First-principles data

Mo3Al in No. 223, vacancy-mediated platinum diffusion, substitutional on the Mo site, paired with V_Mo by r2SCAN meta-GGA (remark: this method missed its lab check; an upper bound) -> Q at fixed vacancy concentration 2.48 eV
niobium disilicide in No. 180, vacancy-mediated hafnium diffusion, substitutional on the Nb site, paired with V_Nb by optB86b-vdW on r²SCAN geometries (remark: the same calculation in r2SCAN missed its lab check; an upper bound) -> Q at fixed vacancy concentration 4.63 eV
Ni2Al3 in P-3m1, W migration by the vacancy mechanism, on Ni's site, paired with a vacancy of Ni by r2SCAN meta-GGA (remark: this method missed its lab check; an upper bound) -> Q at fixed vacancy concentration 1.66 eV